Crystal	Space group	Case	Theory	Remark	Theoretical max. energy gap near E$_F$ [eV]	Theoretical E$_{gap}$ (HOMO-LUMO) [eV]
InFeB2O6	R-3	Zn substituting for In, 1 in 4	HISS	not the ground state; doubtful: the run may have ended in a false, metastable or unconverged electronic or spin state	3.896	0.000
MnBiSe2I	C2/m	-	r²SCAN	not the ground state	1.238	1.238
Mg$_2$O$_7$V$_2$	C2/c, No. 15	-	HSE06	-	4.732	4.732
GeSi$_4$Sn	I$\bar{4}$m2, No. 119	Bi incorporated on the Sn sublattice, 1 in 5	HSE06	-	0.730	0.000